MACE-MPA-0 (machine-learned potential) predicts that AlCd3ScO6 [R3m, rhombohedral] (external pressure of 12 GPa) (remark: without LO-TO splitting) has a top optical phonon of 691 cm⁻¹.
r2SCAN gives Nb3TiB4 [Pmm2, orthorhombic] an energy of formation of -0.88 eV per atom.
DD-RSH-CAM gives AlGa3Zn2O8 [R-3m, rhombohedral] ((0001) in-plane biaxial strain of +3%, no out-of-plane cell relaxation) a calculated band gap of 5.84 eV.
HSE06 predicts that CaSrNI [P-3m1, trigonal] has a calculated smallest direct gap of 3.145 eV.